Compound; Space group; System; Method; Remark; γ_surf [J m-2]
KXe34F; P-6m2; (10-11) facet; r2SCAN+rVV10; perhaps lowered by a distortion; 0.06
PbMgAl2Mo3O11; P63mc; (0001) facet; r2SCAN; may be polar; 1.11
Ga2SiTe; I-42d; (110) facet; r2SCAN+rVV10; -; 0.81
Ca6Nb10C15; Im-3m; (100) facet; r2SCAN; -; 0.93